crystal & space group & system & method & bulk resistivity at room temperature [uOhm cm] \\
\hline
V2In & I4/mmm, tetragonal & uniaxial ε_[001] = +3%, ε⊥ = 0 & r2SCAN meta-GGA & 17.7 \\
CaLi2 & Fd-3m & on the lattice of CaAl2 & DFT (PBEsol) & 29.3 \\